Computed values

formula & symmetry & system & functional & remark & result \\
\hline
diamond cubic Si & Fd$\bar{3}$m & complex of the oxygen interstitial and a substitutional selenium impurity, charge +2, Cs symmetry, local vibrational mode: the 2nd highest of 2, mostly of atoms other than the defect's O & DFT-r2SCAN & - & fraction of the mode's kinetic energy on a Si atom 1.64 Å from the defect's O atom 0.46; fraction of the mode's kinetic energy on a Si atom 1.59 Å from the defect's O atom 0.43; proportion of the vibrational mode's kinetic energy localised on the oxygen of the defect 0.08 \\
tungstenite (WS$_2$) & P6$_3$/mmc & complex of the hydrogen interstitial and the hydrogen interstitial, 2H polytype, at the measured lattice, charge 0, C2h symmetry, local vibrational mode: the 5th highest of 5, a hindered rotation of H2, far from harmonic & DFT-r2SCAN & may lie within the host's longitudinal optical band & kinetic energy distribution (KED) fraction for one of the two H atoms in the defect 0.46; E$_{kin}$(atom)/E$_{kin}$(mode) for the other of the two H atoms in the defect 0.46; angle between the c axis and the displacement of one of the two H atoms in the defect 6 degrees \\
4H-SiC & P6$_3$mc & complex of interstitial carbon and antisite silicon on the carbon sublattice, 4H polytype, charge 0, C1 symmetry, local vibrational mode: the 2nd highest of 3 & DFT-r2SCAN & may lie within the host's longitudinal optical band & proportion of the vibrational mode's kinetic energy localised on the carbon of the defect 0.47; proportion of the vibrational mode's kinetic energy localised on one carbon atom 1.48 Å from the defect's carbon 0.30; fraction of the mode's kinetic energy on a Si atom 1.77 Å from the defect's C atom 0.08; fraction of the mode's kinetic energy on a Si atom 1.82 Å from the defect's C atom 0.02; angle of the mode eigenvector to the crystallographic c axis at the defect's carbon atom 24 degrees \\
monoclinic ZrO$_2$ & P2$_1$/c & carbon interstitial, charge +2, C1 symmetry, local vibrational mode: the 2nd highest of 3, an asymmetric O-C-O stretch & DFT-r2SCAN & - & proportion of the vibrational mode's kinetic energy localised on the carbon of the defect 0.68; fraction of the mode's kinetic energy on one O atom 1.32 Å from the defect C atom 0.23; fraction of the mode's kinetic energy on one O atom 1.31 Å from the defect C atom 0.08 \\
monoclinic HfO2 & P21/c & vacancy of O next to interstitial H, charge -2, at a 4-fold site of O, C1 symmetry, local vibrational mode: the highest of 3 & DFT-r2SCAN & - & proportion of the vibrational mode's kinetic energy localised on the hydrogen of the defect 0.99 \\
rock salt MgO & - & complex of an oxygen vacancy and substitutional boron on the magnesium site, charge +3, Cs symmetry, local vibrational mode: the 2nd highest of 4 & DFT-r2SCAN & - & proportion of the vibrational mode's kinetic energy localised on the boron of the defect 0.73; fractional contribution to the mode's kinetic energy from the larger contributor of 2 oxygen atoms 1.41 Å from the defect's boron 0.12; kinetic energy distribution (KED) fraction for the more weakly contributing of 2 O atoms located 1.41 Å from the defect B 0.11; angle between ⟨110⟩ and the displacement of the defect B atom 1 degrees \\
α-quartz SiO$_2$ & P3$_2$21 & complex of substitutional magnesium on the silicon site and substitutional boron on the silicon site, charge -1, C1 symmetry, local vibrational mode: the 3rd highest of 4, in a phonon gap & DFT-r2SCAN & - & fraction of the mode's kinetic energy on one O atom 1.37 Å from the defect B atom 0.25; normalised kinetic energy distribution (KED) weight of the Si atom contributing more to the mode out of 2 nearby 0.23; proportion of the vibrational mode's kinetic energy localised on the boron of the defect 0.18; fractional contribution to the mode's kinetic energy from the larger contributor of 2 oxygen atoms 1.36 Å from the defect's boron 0.11; mode kinetic energy fraction on the smaller contributor of 2 nearby Si atoms 0.11; kinetic energy distribution (KED) fraction for the more weakly contributing of 2 O atoms located 1.36 Å from the defect B 0.05 \\
wurtzite ZnO & P6$_3$mc & complex of the hydrogen interstitial and substitutional lithium on the zinc site, charge 0, C3v symmetry, local vibrational mode: the 2nd highest of 5, a bend or wag of H across its bond to O, 2-fold degenerate & DFT-r2SCAN & - & proportion of the vibrational mode's kinetic energy localised on the hydrogen of the defect 0.66; proportion of the vibrational mode's kinetic energy localised on the lithium of the defect 0.13; fraction of the mode's kinetic energy on one O atom 0.97 Å from the defect H atom 0.10; fraction of the mode's kinetic energy on one O atom 1.87 Å from the defect Li atom 0.02 \\